ZnCd4S5 in I-4
functional: PET-MAD-S 1.6 (machine-learned potential)
polycrystalline shear modulus in the Voigt-Reuss-Hill approximation: 18.45 GPa
Young's modulus E in the Hill approximation: 50.47 GPa
single-crystal elastic constant C11: 82.96 GPa
single-crystal elastic constant C12: 50.28 GPa
single-crystal elastic constant C13: 56.88 GPa
single-crystal elastic constant C33: 77.00 GPa

TaPtCu4 in F-43m
functional: PET-OMAD-S (machine-learned potential)
polycrystalline shear modulus in the Voigt-Reuss-Hill approximation: 93.95 GPa
Young's modulus E in the Hill approximation: 244.6 GPa
single-crystal elastic constant C11: 320.7 GPa
single-crystal elastic constant C12: 147.7 GPa
single-crystal elastic constant C44: 99.28 GPa
isotropic Poisson ratio (VRH): 0.301